Calculated properties

glassy In2O3, In atom (with a share of the trapped electrons; neighbours O at 2.18, 2.25, 2.25 and 2.26 Å; nearest metal In at 3.08 Å; 1.91 Å from the defect) at an O vacancy holding one H (charge -1; as H on metal; the missing O was bonded to 3 In; nearest metals In at 1.8 Å, In at 1.9 Å, In at 2.2 Å, In at 3.5 Å and In at 3.5 Å) | r2SCAN ΔSCF (remark: not checked against measurements; a learned potential made the glass; it may ionize in a larger cell; metals trap two of the electrons, and in HSE06 such forms are almost never as stable as charge +1; without the cell's charged background, about 0.2 eV higher per unit of positive charge) | In 3d core-level binding energy shift relative to the In average in the defect-free film: -0.50 eV
gas-phase reaction Al(C2H5)Br2 → AlHBr2 + C2H4 | PBE0-D3(BJ) | absolute value of the TS imaginary frequency: 661 cm⁻¹ | r(C···H) of the scissile bond in the transition structure: 1.742 angstrom | r(Al···C) of the scissile bond in the transition structure: 2.098 angstrom | Al-H bond length in the transition state (forming bond): 1.651 angstrom
Hf0.5Zr0.5O2 + 12.5 at.% La + 12.5 at.% Ta (cation basis), orthorhombic Pbca, antipolar, relaxed lattice parameters and positions (zero stress), one Hf12Zr12La4Ta4O64 SQS, no configurational averaging | DFT (PBEsol) (remark: not checked against measurements) | shortest axis of the pseudocubic unit cell: 5.074 angstrom | intermediate pseudo-cubic cell parameter: 5.125 angstrom | longest pseudocubic lattice parameter: 5.268 angstrom
vacancy-compensated Ca-doped wurtzite AlN (Ca on 12.5% of cation sites, vacancies on 4.17% of N sites), relaxed lattice parameters and positions (zero stress), one Al42Ca6N46 SQS, no configurational averaging | hybrid DFT (HSE06) (remark: the same calculation in r2SCAN+rVV10 missed its lab check) | thickness coupling coefficient kt²: 9.4 %
non-crystalline InGaZnO4 formed by cooling at 270 kelvin per picosecond, 24 In atoms, pristine, quenched model 4 | HSE06 on r2SCAN geometries (remark: such values missed their lab check, which had only other elements; a learned potential made the glass) | average magnitude of the ¹¹⁵In quadrupole coupling constant C_Q over all In atoms: 211 MHz | mean absolute ¹¹⁵In quadrupolar coupling constant C_Q over the 11 sites coordinated by 5 O atoms: 229 MHz | mean absolute ¹¹⁵In quadrupolar coupling constant C_Q over the 12 sites coordinated by 6 O atoms: 202 MHz
HCOOH* → CHOH* + O* on Ru(0001) | harmonic transition-state theory on optB88-vdW//rev-vdW-DF2 (remark: the same calculation in rev-vdW-DF2 missed its lab check on barriers) | log10 of the forward rate coefficient in s⁻¹ at 200 °C: 5.6 | log10 of the forward rate coefficient in s⁻¹ at 300 °C: 6.7 | log10 of the forward rate coefficient in s⁻¹ at 400 °C: 7.5 | log10 of the reverse rate coefficient in s⁻¹ per surface site at 300 °C, for unit coverages of the reacting species: 2.6 | reactive sticking coefficient at 300 °C (log10): -2.5
single copper adatom on copper (100) with zirconium on a quarter of the top-layer lattice sites | transition-state theory on r2SCAN+rVV10 (remark: not checked against measurements; a lower route may have been missed; the adatom is metastable, as it's lower once it enters or rearranges the surface; the adatom is partly embedded, or the surface buckles under it; the added element's arrangement is assumed; the prefactor is assumed, and may be tenfold off) | rate per path of the adatom exchange mechanism with a surface-layer atom at 25 °C: 76000 s⁻¹ | rate per path of the adatom exchange mechanism with a surface-layer atom at 100 °C: 3e+06 s⁻¹ | rate per path of the adatom exchange mechanism with a surface-layer atom at 250 °C: 2e+08 s⁻¹ | rate per path of the adatom exchange mechanism with a surface-layer atom at 400 °C: 2.1e+09 s⁻¹
OH-terminated a-WO3 (4.1 OH/nm²) as a model for tungsten native oxide, reaction O-H* + MoO2Cl2 → O-MoO2Cl* + HCl at a full inhibitor layer of ethanol (bound by EtOH + OH* → C2H5O* + H2O; 3.4 per nm²), at a gas pressure of 10 Pa, in a 1.46 nm² simulation cell | transition-state theory on HSE06-D3(BJ)//r2SCAN+rVV10 (remark: not checked against measurements; one patch of a glass that a learned potential made; with estimated vibrations) | log10(net TOF / s⁻¹) at 250 °C, without competing reactions: -4.4 | log10(net TOF / s⁻¹) at 400 °C, without competing reactions: -3.4 | log10(net TOF / s⁻¹) at 550 °C, without competing reactions: -2.8
Si(100)-(2×1), with one NH2 and one H on each dimer, and every NH2 on the same side of the row, band of the wag of NH2 bonded to Si (mixed with the Si-N stretch of NH2 bonded to Si; the lower in wavenumber of 2 such; one mode per cell) at the reacting site after the step N-H* + MoO2Cl2 → N-MoO2Cl* + HCl, 1.2 nm² cell | rev-vdW-DF2 (remark: not checked against measurements; the product may have lower forms) | IR intensity per cell from the dynamic dipole normal to the surface: 47 km/mol
gaseous CBrI, name: bromoiodomethylene | ωB97M-V without VV10//ωB97X-D3(BJ) | permanent dipole moment (PDM): 1.24 D
gaseous Rh(iPr-amd)(CO)2, name: dicarbonyl(N,N'-diisopropylacetamidinato)rhodium | binary-encounter-Bethe (BEB) theory on Hartree-Fock orbitals with an ωB97M-V threshold (remark: not checked against measurements; Hartree-Fock's electronic state may differ from DFT's) | electron-impact TICS at 8 eV: 0.118 Å² | electron-impact TICS at 10 eV: 0.561 Å² | electron-impact TICS at 12 eV: 1.36 Å² | electron-impact TICS at 15 eV: 3.80 Å² | electron-impact TICS at 20 eV: 10.3 Å² | electron-impact TICS at 30 eV: 21.1 Å²
amorphous In-Zn-O with In:Zn = 1:3, O atom (bonded to 2 In and 1 Zn; to 2 In and 2 Zn without the defect; 2.30 Å from the defect) at an O vacancy holding one H (charge +1; as H on metal; the missing O was bonded to 3 In and 1 Zn; nearest metals Zn at 2.0 Å, In at 2.1 Å, In at 2.2 Å, In at 2.7 Å and Zn at 2.8 Å) | LAK on r2SCAN geometries (remark: such values missed their lab check; a learned potential made the glass; the sign means little, as η is near 1) | nuclear quadrupole coupling constant C_Q of ¹⁷O: 2.49 MHz